1. Si5PC2 (space group No. 8), dopants close together: AM05 density of states within about 0.4 eV of the Fermi level 0.204 states/eV per atom
2. Y3Ag3Pb2Si (space group No. 189): LDA (remark: doubtful: it includes the strain energy of another functional's geometry) formation energy -0.50 eV/atom
3. pyrite-type SnO2 (space group Pa-3), (001) surface, 7.7 Å film: PBEsol ionization energy 7.26 eV; vs measured: SnO2 (P42/mnm): ionisation energy 8.6 eV
4. chromium arsenide (space group No. 62), (0 1 0) surface, 5.4 Å thick film: r²SCAN work function 4.72 eV
5. kyanite (Al2SiO5), V_O (q = 0) center (site 5 of 10), 32-atom simulation cell: r²SCAN mean outward shift of the defect site's first shell of neighbours -0.018 Å, largest shift of a host atom 0.067 Å
6. β-AgMgSb (space group No. 129), Se_Sb center, 1 out of 8: PET-OMat-S (machine-learned potential) substitution energy -0.81 eV
7. BiInS3 (space group No. 11), (0 1 0) surface, 5.8 Å thick film: PET-OMat-S (machine-learned potential) surface energy 0.40 J/m2
8. AlIn2GaTeSe3 (space group No. 8): PBE+D3(BJ) mean distance from In to its 4 nearest neighbours 2.649 Å, mean distance from Al to its 4 nearest neighbours 2.573 Å
9. In2AlAs3 (space group No. 156), V_As (q = 0) center (next to 3 Al and 1 In), 24-atom simulation cell: PBEsol (remark: doubtful: the moment doesn't fit the electron count, so bands are partly filled on this k-mesh) net spin moment of the cell 0.761 μB, largest spin moment on one atom 0.040 μB
10. HfZrC (space group Pmn21): PET-OMat-S (machine-learned potential) shear modulus (Hill average) 93.38 GPa, Young's modulus (Hill average) 235.5 GPa, Poisson's ratio (Hill average) 0.261, longitudinal speed of sound in a polycrystal 5.577 km/s, transverse speed of sound in a polycrystal 3.172 km/s, elastic Debye temperature 409.9 K
11. corundum-type indium oxide, (0001) surface, 9.8 Å thick film: r²SCAN mean distance to the nearest neighbour 2.081 Å, distance between the film's outermost nuclei 7.543 Å, shortest distance between two atoms 1.991 Å
12. barium titanate (space group No. 6), V_O (q = 0) center (next to 2 Ti), biaxially strained by -1% in the (001) plane, cell of 30 atoms: PBEsol (remark: doubtful: the moment doesn't fit the electron count, so bands are partly filled on this k-mesh) net spin moment of the cell 1.418 μB, largest spin moment on one atom 0.257 μB
13. 4H-zinc sulfide, V_S (q = 0) center (site 2 of 2), 32-atom simulation cell: LDA computed widest gap near the Fermi level 1.690 eV, computed gap between filled and empty levels 1.690 eV; vs measured: undoped ZnS (4H, P63mc): band gap 3.85 eV
14. RhCo2 (space group No. 164), (10-10) surface, 6.8 Å thick film: PBE density of states within about 0.2 eV of the Fermi level 1.362 states/eV per atom, spin polarisation near the Fermi level -44.91 %, largest spin moment on one atom 1.961 μB
15. MnFe5 (space group No. 10): MEAM (force field) volume 11.8 Å³/atom
16. Ga2NAs (space group No. 156), C_N center, doped with 11.1% carbon: PBE density of states within about 0.4 eV of the Fermi level 0.136 states/eV per atom
17. Sn2GeSi (space group No. 160), (11-20) surface, H-capped slab of thickness 8.7 Å: PET-OMAD-S (machine-learned potential) surface energy relative to the bulk and H2 molecules 0.358 J/m²
18. InGaTe2, Cd_Ga center in a sheet, 1 out of 9: PBEsol+D3 work function 5.08 eV
19. FeNi3B2 (space group No. 42), (1 1 0) surface, 3.6 Å thick film: PBE computed band gap 0.00 eV
20. hcp Fe (space group P63/mmc), (0001) surface, 9.6 Å film: PBEsol (remark: doubtful) work function 5.30 eV; vs measured: Fe (α): work function 4.5 eV (Richardson value, thermionic emission)
21. InGa3Se2S2 (space group No. 156), Se_S (q = 0) center (next to 3 In), 32 atoms per supercell, pure elements as reference: PBE+D3 (remark: doubtful: it includes the strain energy of another functional's geometry) formation energy 0.43 eV
22. rock salt tin telluride, V_Sn (q = 0) center, 32-atom supercell, Te-rich conditions: LDA formation energy 0.49 eV
23. HgZn3Se4 (space group Cm): r²SCAN formation energy -0.67 eV/atom
24. PtNiCu2 (space group No. 12), (0 1 0) surface, 7.9 Å thick film: PBEsol density of states within about 0.2 eV of the Fermi level 0.904 states/eV per atom, spin polarisation near the Fermi level -39.86 %, largest spin moment on one atom 0.626 μB
25. GaAlN2 (space group Pmn21), (100) surface, 9.4 Å film: HSE06@PBE electron affinity 3.04 eV
26. InAlSb2 (space group No. 156), (11-20) surface, 9.1 Å thick film: LDA electron affinity 4.06 eV
27. ilmenite-type magnesium metastannate (space group No. 148), (0001) surface, 4.8 Å thick film: BLYP+D3(BJ) ionization energy 5.21 eV
28. MoSeTe (space group No. 186): PBE+D3(BJ) (remark: doubtful) mean electronic relative permittivity 16.55, long-wavelength refractive index (mean over directions) 4.069
29. Ga4AlP5 (space group R3m): PET-MAD-S 1.6+D3(BJ) (machine-learned potential) formation energy -0.56 eV/atom
30. Y2ScInN4 (space group C2/m), Sn substituting for In, 1 in 4: PBEsol computed widest gap near the Fermi level 0.852 eV, computed gap between filled and empty levels 0.000 eV
31. TaNb2C3 (space group No. 164), Nb_Ta (q = 0) center, 24-atom simulation cell: PBE mean outward shift of the defect site's first shell of neighbours 0.010 Å, largest shift of a host atom 0.012 Å
32. Ca3MgO4 (space group No. 221): MACE-MPA-0 (machine-learned potential) (remark: doubtful: the cell and its end members may not have kept one structure) energy of mixing from CaO and MgO in the Fm-3m structure 94.75 meV/atom